Simulation summary

Sc on Si's site next to vanadium (V, which isn't a vacancy) on Si's site in 4H-SiC (P63mc) (4H polytype, charge +1, spin 1/2, on the quasi-cubic site of Si and the quasi-cubic site of Si, about C1 symmetry, nucleus: C with 4 Si at 1.88 to 1.90 Å, 2.81 Å from the atom with the most spin, the lower in isotropic coupling's size of 2 such) was studied in hybrid DFT (HSE06), where its A_iso(¹³C) equals 14.8 MHz, its b(¹³C) (where A∥ = a + 2b) equals 7.50 MHz, its Voronoi atomic spin population ρ equals 0.067 electrons, its s-projected spin magnetization within the atom's PAW sphere equals 0.003 electrons and its p contribution to the site's PAW-sphere spin magnetisation equals 0.040 electrons.
Within PBEsol on HSE06 geometries, Mg on C's site next to Sn on C's site in C (Fd-3m) (charge +1, spin 1/2, about Cs symmetry, nucleus: C with 3 C at 1.49 to 1.61 Å, 1 Mg at 1.87 Å and 1 Sn at 2.31 Å, 3.11 Å from the atom with the most spin, mean of 2 alike) is found to have an A_iso(¹³C) of 27.2 MHz, a b(¹³C) (where A∥ = a + 2b) of 14.2 MHz and a Voronoi atomic spin population ρ of 0.116 electrons.